Calculations on Ga$_2$La (space group P6/mmm, No. 191) ((11$\bar{2}$0) biaxial strain, ε$_∥$ = -3.6%, ε$_⊥$ = 0) with PET-MAD-S 1.6 (machine-learned potential) (remark: without LO-TO splitting) yield a highest zone-center phonon frequency of 251 cm-1.
Calculations on Ni12AlSi3 (space group P4/mmm) with HSE06 yield a density of states within about 0.4 eV of the Fermi level of 0.537 states/eV per atom.